Crystal	Symmetry	Method	Result	experiment
PdS2 (palladium disulfide)	P2_1/c	r²SCAN+rVV10	ρ 4.95 g/cm^3; formation energy with respect to competing phases -30 meV per atom; energy of cohesion 3.88 eV per atom	PdS2 (phase not stated): density = 4.92 g/cm³ (phase prepared at 63 kbar, 1450 C, pycnometry)
cryptohalite (ammonium silicofluoride)	-	rev-vdW-DF2	ρ 2.16 g/cm^3	density = 2.01 g/cm³